First-principles data

DD-r²SCAN run on hexagonal lanthanum oxide (P-3m1, No. 164), Vac_{La}-Zr_{La} pair, most stable geometry for each charge state (remark: not checked against measurements) finished: lowest principal value of the elastic dipole (positive if it expands the crystal) (charge -2, Fermi level at the valence band top) = -1.9 eV, middle principal value of the elastic dipole (positive if it expands the crystal) (charge -2, Fermi level at the valence band top) = 2.0 eV, highest principal value of the elastic dipole (positive if it expands the crystal) (charge -2, Fermi level at the valence band top) = 4.2 eV
DD-r²SCAN run on wurtzite beryllium oxide (P63mc, No. 186), Li_{Be}-B_{Be} pair, most stable geometry for each charge state (remark: not checked against measurements) finished: lowest principal value of the elastic dipole (positive if it expands the crystal) (charge +1, Fermi level at the valence band top) = 0.7 eV, middle principal value of the elastic dipole (positive if it expands the crystal) (charge +1, Fermi level at the valence band top) = 4.4 eV, highest principal value of the elastic dipole (positive if it expands the crystal) (charge +1, Fermi level at the valence band top) = 8.0 eV
HSE run on wurtzite gallium nitride, Fe_{Ga}-B_{Ga} pair, most stable geometry for each charge state (remark: not checked against measurements) finished: lowest principal value of the elastic dipole (positive if it expands the crystal) (charge +1, Fermi level at the valence band top) = -14.0 eV, middle principal value of the elastic dipole (positive if it expands the crystal) (charge +1, Fermi level at the valence band top) = -10.4 eV, highest principal value of the elastic dipole (positive if it expands the crystal) (charge +1, Fermi level at the valence band top) = -0.3 eV
r²SCAN run on monoclinic zirconia, Si_{Zr}-Si_{Zr} pair, most stable geometry for each charge state (remark: not checked against measurements) finished: lowest principal value of the elastic dipole (positive if it expands the crystal) (charge 0) = -25.1 eV, middle principal value of the elastic dipole (positive if it expands the crystal) (charge 0) = -10.9 eV, highest principal value of the elastic dipole (positive if it expands the crystal) (charge 0) = 3.4 eV
DD-r²SCAN run on zinc-blende gallium phosphide, Zn_{Ga}-Cd_{Ga} pair, most stable geometry for each charge state (remark: not checked against measurements) finished: lowest principal value of the elastic dipole (positive if it expands the crystal) (charge 0) = -4.5 eV, middle principal value of the elastic dipole (positive if it expands the crystal) (charge 0) = 8.1 eV, highest principal value of the elastic dipole (positive if it expands the crystal) (charge 0) = 9.8 eV
HSE run on β-silicon nitride, Ti_{Si}-P_{Si} pair, most stable geometry for each charge state (remark: the supercell may bias an open shell's anisotropy; not checked against measurements) finished: lowest principal value of the elastic dipole (positive if it expands the crystal) (charge 0) = 3.6 eV, middle principal value of the elastic dipole (positive if it expands the crystal) (charge 0) = 9.4 eV, highest principal value of the elastic dipole (positive if it expands the crystal) (charge 0) = 15.9 eV
DD-r²SCAN run on corundum (alumina), Zn_{Al}-N_{O} pair, most stable geometry for each charge state (remark: the supercell may bias an open shell's anisotropy; not checked against measurements) finished: lowest principal value of the elastic dipole (positive if it expands the crystal) (charge -1, Fermi level at the valence band top) = 5.6 eV, middle principal value of the elastic dipole (positive if it expands the crystal) (charge -1, Fermi level at the valence band top) = 17.4 eV, highest principal value of the elastic dipole (positive if it expands the crystal) (charge -1, Fermi level at the valence band top) = 17.8 eV
DD-r²SCAN run on α-germanium, Sb_{Ge}-S_{Ge} pair, most stable geometry for each charge state finished: lowest principal value of the elastic dipole (positive if it expands the crystal) (charge +1, Fermi level at the valence band top) = 1.9 eV, middle principal value of the elastic dipole (positive if it expands the crystal) (charge +1, Fermi level at the valence band top) = 1.9 eV, highest principal value of the elastic dipole (positive if it expands the crystal) (charge +1, Fermi level at the valence band top) = 13.9 eV
r²SCAN run on 4H-SiC (P63mc), vacancy of Si next to interstitial H, in its lowest form at each charge (remark: the spin is unsure; not checked against measurements) finished: lowest principal value of the elastic dipole (positive if it expands the crystal) (charge -1, Fermi level at the valence band top) = 1.7 eV, middle principal value of the elastic dipole (positive if it expands the crystal) (charge -1, Fermi level at the valence band top) = 1.7 eV, highest principal value of the elastic dipole (positive if it expands the crystal) (charge -1, Fermi level at the valence band top) = 9.3 eV
r²SCAN run on zinc-blende aluminum arsenide (F-43m, No. 216), Vac_{Al}-Si_{Al} pair, most stable geometry for each charge state (remark: the spin is unsure; not checked against measurements) finished: lowest principal value of the elastic dipole (positive if it expands the crystal) (charge 0) = -8.1 eV, middle principal value of the elastic dipole (positive if it expands the crystal) (charge 0) = -7.9 eV, highest principal value of the elastic dipole (positive if it expands the crystal) (charge 0) = -1.8 eV
r²SCAN run on cubic boron arsenide, point defect Mn_{i}, most stable configuration on the diffusion path (remark: not checked against measurements) finished: lowest principal value of the elastic dipole (positive if it expands the crystal) (charge 0) = 7.9 eV, middle principal value of the elastic dipole (positive if it expands the crystal) (charge 0) = 7.9 eV, highest principal value of the elastic dipole (positive if it expands the crystal) (charge 0) = 12.4 eV
r²SCAN run on BN (F-43m), La on B's site next to a vacancy of B, in the lowest form on its migration path (remark: not checked against measurements) finished: lowest principal value of the elastic dipole (positive if it expands the crystal) (charge -3, Fermi level at the valence band top) = 32.0 eV, middle principal value of the elastic dipole (positive if it expands the crystal) (charge -3, Fermi level at the valence band top) = 71.6 eV, highest principal value of the elastic dipole (positive if it expands the crystal) (charge -3, Fermi level at the valence band top) = 84.9 eV